First-principles data

Q: What does r2SCAN give for interstitial hydrogen near the SiO2/Si(110) heterointerface (2.2 Å into the Si from interface 1, bonded to 2 Si at charge +1, bonded to 1 Si at charge -1) (remark: one site in one model; one charge is only metastable; the same calculation in HSE06 missed its lab check)?
A: The transition level above valence band of Si (+1/0) is 0.94 eV.